Task: estimate the r²SCAN result for an O atom (bonded to 1 In and 2 Ga; 3.50 Å from the defect) at interstitial H (charge -1; as H on metal; nearest metals Ga at 1.6 Å, Ga at 2.5 Å, In at 2.7 Å, Ga at 3.2 Å and Ga at 3.8 Å) in low-density a-InGaZnO4 (ρ = 5.24 g/cm³) (remark: not checked against measurements; a learned potential made the glass; usually not the lowest form at this charge; without the cell's charged background, about 0.2 eV higher per unit of positive charge; with the core hole its sign may differ).
Answer: ΔEB(O 1s, initial state) with respect to the pristine-film O average 0.34 eV and O 1s binding energy shift in the initial-state approximation, relative to the same atom without the defect 0.01 eV